Calculated properties

We ran RPBE on an ordered alloy with aluminum at a site fraction x = 1/16 on the molybdenum sublattice of molybdenum in Im-3m (neutral Mo15Al cell of symmetry Pm-3m) and found that its mean a-axis lattice parameter in terms of the host cell is 3.171 angstrom. We ran DFT-HSE06 on a complex of F replacing C and Sc replacing Si (F_C–Sc_Si) in 4H-silicon carbide (in its lowest form at each charge) (remark: not checked against measurements) and found that its charge-state +1 relaxation volume, Fermi level pinned to the valence band edge is 11.3 Å3, its Ω_rel for q = +1 with E_F at the conduction-band minimum is 11.6 Å3, its sensitivity of the defect formation energy to biaxial tensile strain in the (001) plane, charge state +1, electron chemical potential at the VBM is -324 meV/%, its lowest slope of formation energy vs. tensile strain among defect orientations, uniaxial stress along [100], charge +1, Fermi level at the valence band maximum is -141 meV/% and its max. dE_f/dε over orientations (uniaxial stress ∥ [100], tensile ε > 0, q = +1, E_F = E_VBM) is -103 meV/%. We ran DFT-r2SCAN on an O atom (bonded to 3 In; 3.28 Å from the defect) at an O vacancy holding one H (charge +1; as H on metal; the missing O was bonded to 4 In; nearest metals In at 2.0 Å, In at 2.4 Å, In at 2.5 Å, In at 2.7 Å and Zn at 3.1 Å) in amorphous indium zinc oxide with an atomic In:Zn ratio of 5:1 (remark: not checked against measurements; a learned potential made the glass; without the cell's charged background, about 0.2 eV higher per unit of positive charge; with the core hole its sign may differ) and found that its O 1s binding energy shift without final-state effects, relative to the O average in the defect-free film is -0.04 eV and its defect-induced initial-state shift in the O 1s binding energy of the same atom is -0.01 eV. We ran DD-PBE0 on HSE06 geometries on a complex of Cl replacing O and Si replacing Al (Cl_O–Si_Al) in corundum (aluminum oxide) (charge +1, spin 1/2, about C1 symmetry, nucleus: O with 3 Al at 1.81 to 1.92 Å, 2.46 Å from the atom with the most spin) (remark: this charge is never the stable one) and found that its isotropic hyperfine interaction with the oxygen-17 nucleus is -47.5 MHz, its electron–nuclear dipolar coupling constant T for ¹⁷O (A∥ = A_iso + 2T) is -8.25 MHz, its ¹⁷O C_Q is 2.93 MHz and its spin-up minus spin-down electron count in the atom's Voronoi cell is 0.064 electrons. When a complex of Sc replacing Al and the Al vacancy (Sc_Al–V_Al) in wurtzite aluminum nitride (net spin 2 μB at charge -1 and 1 μB at charge -2) is calculated with HISS (remark: such values missed their lab check), the vertical emission energy for radiative electron capture at charge state -1 is 2.80 eV, the vertical photoionization energy for electron emission from charge state -2 is 4.60 eV, the E_em^vert (h⁺ capture, initial q = -2) is 2.01 eV and the Franck-Condon photoionization energy for hole release from charge -1 is 3.81 eV. We ran r2SCAN+rVV10 on one triplet O2 molecule in amorphous phase of Zr2Al2O7 (at one cell's lowest site, centred 2.23 Å from the nearest atom of the undisturbed glass, closest contact O to O 2.29 Å, at rest) (remark: a learned potential made the glass; bonds of the glass change; the search can miss sites where the gas takes an electron or reacts) and found that its rigid-host harmonic ω_max of the guest is 1390 1/cm, its guest harm. vib. freq. (2nd highest, glass fixed) is 290 1/cm, its rigid-host harmonic frequency ω of guest mode 3 (in descending order of frequency) is 250 1/cm, its 4th highest harmonic vibrational wavenumber of the guest in the rigid glass is 240 1/cm, its 5th highest harmonic vibrational wavenumber of the guest in the rigid glass is 170 1/cm and its 6th highest harmonic vibrational wavenumber of the guest in the rigid glass is 160 1/cm. When the band of the free N-H stretch of hydrogen-bonded NH2 bonded to Ga (one mode per cell) at the reacting site after the step N-H* + HfCl4 → N-HfCl3* + HCl on GaN(10-10) with all Ga on-top sites singly occupied by NH2 and all N on-top sites by H (1.0 nm² cell) is calculated with rev-vdW-DF2 (remark: the product may have lower forms), the harmonic vibrational frequency is 3404 1/cm. We ran DFT-HSE06 on a Si dangling bond bonded back to two Si atoms and one O atom near the interface between SiO2 and Si(001), model 3 (0.7 Å into the Si from interface 2, total charge -1, reaction: Si-H + H in a bond of the channel → bare Si + H2) (remark: one path at one site in one model; the bonds that change differ from those named; the products have a lower arrangement; this method missed its lab check) and found that its reaction energy, ΔE is 0.87 eV. We ran r2SCAN with a full core hole on an O atom (of a hydroxyl; neighbours Zn at 2.03 Å (which has 4 O), Zn at 2.07 Å (4 O), In at 2.33 Å (6 O); H at 0.965 Å; 0.97 Å from the defect) at interstitial H (charge +1; as a hydroxyl; nearest metals Zn at 2.6 Å, Zn at 2.6 Å, Zn at 2.7 Å, In at 2.9 Å and Ga at 3.1 Å) in a-InGaZnO4 obtained at a quenching rate of 270 K ps⁻¹ (remark: such values missed their lab check; a learned potential made the glass) and found that its chemical shift of the O K absorption edge onset vs. the same atom with the defect absent is 1.22 eV and its E_centroid(with defect) − E_centroid(without defect) for the same atom's O K-edge absorption is 0.68 eV. We ran r2SCAN+rVV10 on r2SCAN geometries on one impact of a neutral 25 eV Ne atom on rearranged form of amorphous Si3N4 with NH2 and NH (incident along the normal, on a line that passes 1.12 Å from N 4.2 Å below the top and 0.41 Å from Si 5.2 Å below the top, slab at 0 K, at the moment of the greatest force on the projectile) (remark: not checked against measurements; one trajectory, not a mean; a learned potential made the glass) and found that its potential energy V (zero for the slab at rest with the projectile far away) is 9.85 eV. When the cleavage of the Si–O bond by H3PO4 in water for the Si(OH)3-OSi(OH)3 cluster model of SiO2 (1 further explicit water, etchant at 1 mol/L, associative path) is calculated with PBE0-D3(BJ)/SMD//B3LYP-D4 (remark: this method missed its lab check; the change with temperature is unreliable), the log10 of the per-bond transition state theory rate in s⁻¹ at 80 °C in 1 M etchant is 0.9 and the log10 of the per-bond transition state theory rate in s⁻¹ at 160 °C in 1 M etchant is 1.2. We ran rev-vdW-DF2 on HCO on F-precovered Ru(0001) (11.8 F/nm²) (1.02 nm² cell) (remark: this method missed its lab check on clean surfaces) and found that its formation energy w.r.t. CH4(g) + H2O(g) + H2(g) is 2.06 eV. We ran DFT-PBEsol on a free-standing 0.68 nm thick (111) film of Pt in Fm-3m (3 atomic layers, with 7.5 H atoms/nm² adsorbed in an ordered layer on the top face, 300 K, current along [1-21]) (remark: not checked against measurements) and found that its ballistic conductance divided by width (G_b/W) is 13.8 G₀/nm, its Sharvin conductance per unit area is 1.57 ×10¹⁵ S/m², its ratio of ballistic conductance per cross-sectional area to that of the bulk is 0.726, its conductivity relative to bulk at the same constant relaxation time is 0.630 and its ballistic conductance ratio G/G_clean (same crystallographic direction) is 0.869. When a complex of Na replacing Cd and the Cd vacancy (Na_Cd–V_Cd) in zinc-blende cadmium telluride (in its lowest form at each charge) is calculated with DFT-HSE06 (remark: the pair may not be bound; an unsure charge correction; not checked against measurements), the charge-state -3 relaxation volume, Fermi level pinned to the valence band edge is -18.1 Å3 and the Ω_rel for q = -3 with E_F at the conduction-band minimum is -59.4 Å3. We ran HISS on a Si dangling bond (backed by three Si, a centre of the Pb family) near the interface of Si(110)/SiO2/HfO2 system (0.6 Å into the Si from interface 4, the lower (110) face of Si against SiO2, total charge 0, reaction: Si• + H2 → Si-H + H) (remark: one path at one site in one model; the released atom ends up bonded, not free; the same calculation in HSE06 missed its lab check) and found that its forward activation energy is 1.14 eV, its activation energy of the reverse reaction is 1.20 eV and its reaction energy, ΔE is -0.06 eV. We ran DFT-HSE06 on interstitial oxygen near the interfaces of SiO2 with the two polar faces of GaN (0.2 Å into the GaN from interface 1, the Ga face, (0001), of GaN against SiO2, bonded to 4 Ga at charge +2, bonded to 3 Ga at charge -2) (remark: one site in one model; not converged with the cell's size; its depth differs with its charge; this method missed its lab check) and found that its ε_vert(-1→-2) − E_VBM(GaN) is 3.91 eV, its energy gained by relaxing the defect in charge state -2 from the geometry of charge state -1 is 1.26 eV, its ε_vert(-2→-1) − E_VBM(GaN) is 1.49 eV, its energy gained by relaxing the defect in charge state -1 from the geometry of charge state -2 is 1.16 eV and its ΔQ (-1/-2) is 3.0 amu^½ Å. We ran r2SCAN+rVV10//rev-vdW-DF2 on the elementary step Al(C2H5)Cl2* → Al(C2H5)Cl* + Cl* on D0₂₃-type ZrAl3(110) with Al termination (remark: this method puts whole depositions too far uphill) and found that its reaction energy relative to isolated adsorbed species, without coadsorbate interactions is 0.02 eV. We ran harmonic transition-state theory on RPBE//rev-vdW-DF2 on the reaction TiCl4* → TiCl3* + Cl* on Si-terminated C54-TiSi2(111) precovered with 17.6 H per nm² (1.36 nm² cell) (remark: the surface itself rearranges; the layer has a lower arrangement that the search missed; the barrier may be too high, as the path starts above the reactants' lowest state; the search may have missed a lower arrangement of the layer; may include a further rebuilding of the surface; may be too fast, as any rise to the separated fragments isn't counted; the reactant is unbound in this method, so this means little) and found that its log10 k_f(200 °C) in s⁻¹ is 1.8, its log10 k_f(300 °C) in s⁻¹ is 3.6 and its log10 k_f(400 °C) in s⁻¹ is 4.9. We ran DFT-r2SCAN on an O atom (bonded to 2 In and 2 Ga; 2.48 Å from the defect) at an O vacancy holding one H (charge -1; as H on metal; the missing O was bonded to 1 In and 2 Ga; nearest metals Ga at 1.5 Å, In at 1.6 Å, Ga at 2.3 Å, Ga at 3.3 Å and In at 3.4 Å) in amorphous indium gallium oxide with an atomic In:Ga ratio of 1:2 (remark: such values missed their lab check; a learned potential made the glass; metals trap two of the electrons, and in HSE06 such forms are almost never as stable as charge +1) and found that its ¹⁷O C_Q is -1.72 MHz and its electric-field-gradient (EFG) asymmetry η is 0.25. We ran LAK with a full core hole on r2SCAN geometries on an O atom (neighbours Zn at 1.89 Å (which has 4 O), Zn at 1.91 Å (4 O), Zn at 1.93 Å (4 O)) in amorphous indium zinc oxide with an atomic In:Zn ratio of 1:5 (defect-free, quenched sample 1, 1 eV broadening, energy scale calibrated to ZnO's measured peak) (remark: not checked against measurements; a learned potential made the glass) and found that its cross section at the 1st of 3 maxima in the O K-edge NEXAFS spectrum is 0.96 Mb, its cross section at the 2nd of 3 maxima in the O K-edge NEXAFS is 0.70 Mb and its oxygen K-edge X-ray absorption cross section at peak 3 of 3 is 0.56 Mb. When gaseous HNC (name: hydrogen isocyanide) is calculated with G0W0@ωB97X-D3(BJ)//ωB97X-D3(BJ) (remark: not checked against measurements), the binding energy of occupied level 3 counted down from the HOMO, degenerate levels counted once is 22.4 eV and the binding energy of occupied level 4 counted down from the HOMO, degenerate levels counted once is 29.4 eV. We ran rev-vdW-DF2 on the surface reaction CH3CH(ads) + O(ads) → CH3C(ads) + OH(ads) on Rh(100) (remark: this method missed its lab check) and found that its reaction barrier referenced to the separately adsorbed reactants is 0.64 eV. When the gas-phase ion-pair formation e⁻ + BH2(NiPr2) → BH2⁻ + NiPr2⁺ (rearranged) + e⁻ is calculated with PBE0-D3(BJ)//ωB97X-D3(BJ) (remark: not checked against measurements; a ground state's spin is unsure), the thermochemical reaction threshold ΔE(0 K) is 9.67 eV. When a substitutional chlorine impurity (Cl_O) in amorphous In-Ga-Zn-O of composition In:Ga:Zn = 2:3:1 (at an O site originally bonded to Ga at 1.85 Å, Ga at 2.02 Å, In at 2.09 Å) is calculated with HSE06 (relaxed in HSE06) (remark: a learned potential made the glass; not checked against measurements; one site in one model), the Fermi level, counted upwards from the conduction band minimum, at which the ion takes two electrons and parts into a neutral O vacancy and a distant ion (charge +1) is 0.44 eV.